According to r2SCAN+rVV10, HBr/SnO2(110) (rutile, 1.6 molecules nm⁻² adsorbed on the clean surface) (A = 1.29 nm² per surface cell) (remark: from a provisional projection; sensitive to the slab's thickness) has a mean H-O ICOHP (added H bonded to 1 O) of -9.07 eV and a mean H-O bond order ICOBI (added H bonded to 1 O) of 0.76.
According to r2SCAN+rVV10, HCl-adsorbed hydroxylated hexagonal La2O3(0001) (3.3 HCl nm⁻², rearranged OH termination) (A = 1.20 nm² per surface cell) (remark: a rebuilt layer, which a real surface needn't reach; from a provisional projection) has a mean H-O ICOHP (added H bonded to 1 O) of -9.38 eV and a mean H-O bond order ICOBI (added H bonded to 1 O) of 0.70.
At the r2SCAN+rVV10 level, TiO2-terminated tetragonal SrTiO3 (001), originally clean, after adsorbing 14.9 HF per square nanometre (A = 1.21 nm² per surface cell) (remark: a rebuilt layer, which a real surface needn't reach; from a provisional projection) shows a mean H-O ICOHP (added H bonded to 1 O) of -9.29 eV and a mean H-O bond order ICOBI (added H bonded to 1 O) of 0.75.